According to r2SCAN+rVV10 with HSE06 band edges, calcium oxide (100) on top of lithium bromide (100) has a valence offset (film less substrate) of 1.14 eV and a conduction offset (film less substrate) of 0.324 eV.

According to r2SCAN+rVV10, SrNbO$_{3}$ (100) on top of cadmium telluride (110) (remark: this method failed a lab check: work of separation) has a work of separation of 0.881 J/m².

At the r2SCAN+rVV10 level, Fd-3m ScNi2(111) on P6/mmm LaCu2(0001) shows a work of separation of 3.26 J/m², a shortest distance across of 2.37 Å and a contact potential of 0.394 eV.

According to r2SCAN+rVV10, indium oxychloride/hafnium disulfide bilayer has a binding energy of 10.3 meV/Å², a spacing of 3.31 Å and an interface dipole of -0.0459 eV.

At the r2SCAN+rVV10 level, ScPt$_{3}$ (110) on top of PbTi$_{3}$O$_{7}$ (100) (remark: this method failed a lab check: work of separation) shows a work of separation of 1.70 J/m².

At the r2SCAN+rVV10 level, Fm-3m Pt(100) on Fd-3m HfMo2(100), fit 2 shows a work of separation of 6.25 J/m², a shortest distance across of 2.61 Å and a contact potential of 2.17 eV.

According to r2SCAN+rVV10, Hf$_{5}$Ge$_{3}$ (0001) on top of gold (111) has a work of separation of 3.72 J/m², a shortest distance across of 2.57 Å and a contact potential of -2.12 eV.

According to r2SCAN+rVV10, Sb$_{2}$Te$_{2}$Se (0001) on top of gallium arsenide (111)B has a work of separation of 0.343 J/m², a shortest distance across of 2.67 Å and an interface dipole of -0.774 eV.